Computed values

Q: What does LAK on r2SCAN geometries give for an O atom (bonded to 2 Ga and 1 Zn; 3.04 Å from the defect) at interstitial H (charge -1; as H on metal; nearest metals Zn at 1.8 Å, In at 2.0 Å, Ga at 2.8 Å, Ga at 3.1 Å and In at 3.2 Å) in amorphous InGaZnO4 (remark: such values missed their lab check; a learned potential made the glass; usually not the lowest form at this charge)?
A: The oxygen-17 quadrupolar coupling C_Q is 5.41 MHz.